Compound & Symmetry & Case & Method & Remark & Result \\
\hline
TaV$_{2}$Si$_{6}$ & No. 21 & -1.5% (001) biaxial strain & vdW-DF3-opt2 & - & electronic density of states near the Fermi level (within about 0.2 eV) 0.513 states/eV per atom; total energy per atom referenced to zero strain 7.992 meV per atom; average in-plane stress (tensile positive) -6.429 GPa \\
Mg$_{2}$Ni$_{2}$Si$_{3}$ & No. 12 & - & TM & - & electronic density of states near the Fermi level (within about 0.2 eV) 0.298 states/eV per atom \\
HfPt$_{2}$P$_{2}$ & No. 164 & - & WC & - & electronic density of states near the Fermi level (within about 0.2 eV) 0.494 states/eV per atom \\
Ta$_{3}$MnFe$_{2}$ & No. 123 & - & AM05 & doubtful & electronic density of states near the Fermi level (within about 0.2 eV) 0.654 states/eV per atom; largest on-site spin moment 1.018 μB \\